Formula & Space group & Case & Theory & Remark & Surface energy γ [J/m2] \\
\hline
Mn2SrF6 (010) surface & C2/m & d_slab = 8.1 Å & CHGNet 0.3.0 (machine-learned potential) & not the ground state & 0.30 \\
SrNiIn4 & Cmcm & (110) surface, 8.6 Å film & r2SCAN+rVV10 & - & 1.03 \\
Ge3Si2C (11-20) surface & P3m1 & d_slab = 9.2 Å & r2SCAN meta-GGA & - & 0.58 \\
Pd3Ti5 (110) surface & P4/mmm & d_slab = 10.2 Å & HSE06 hybrid DFT & doubtful: it includes the strain energy of another functional's geometry & 1.98 \\
Ni3PtFe3 (100) surface & I4mm & d_slab = 3.8 Å & HSE06 hybrid DFT & doubtful: it includes the strain energy of another functional's geometry & 1.90 \\
AuSrAs (11-20) surface & P6_3/mmc & d_slab = 8.9 Å & TM & doubtful: it includes the strain energy of another functional's geometry & 0.91 \\
NiMoO4 (nickel molybdate) & Cmcm & (110) face, d_slab = 14.1 Å & PET-OMat-S (machine-learned potential) & - & 2.31 \\
InAl3N4 & R3m & (11-20) surface, 6.4 Å film & SevenNet-0 (machine-learned potential) & - & 1.55 \\
NiAl (nickel monoaluminide) & P3m1 & (11-20) face, d_slab = 5.4 Å & DFT-LDA & doubtful: it includes the strain energy of another functional's geometry & 1.90 \\
Hf2Fe3Sn & P63/mmc & (10-10) surface, 13.1 Å film & MS-B86bl & doubtful: it includes the strain energy of another functional's geometry & 2.41 \\
SnCo3Nb2 (10-10) surface & P6_3/mmc & d_slab = 4.3 Å & DFT (PBEsol) & - & 2.87 \\
SnInPd2Sr (100) surface & P4/nmm & d_slab = 4.7 Å & vdW-DF-C09 & doubtful: it includes the strain energy of another functional's geometry & 1.05 \\
CdSiPAs (010) surface & Cc & d_slab = 8.1 Å & PET-OMat-S (machine-learned potential) & - & 0.57 \\
Sn2Pb2SeTe3 (10-10) surface & R-3m & d_slab = 5.1 Å & DFT (PBEsol) & - & 0.29 \\
SnLiBr3 (010) surface & P2_1/m & d_slab = 4.3 Å & MS2 & doubtful: it includes the strain energy of another functional's geometry & 0.09 \\
Si3C2Ge (100) surface & Pmn2_1 & d_slab = 9.3 Å & HSE06 hybrid DFT & doubtful: it includes the strain energy of another functional's geometry & 1.62 \\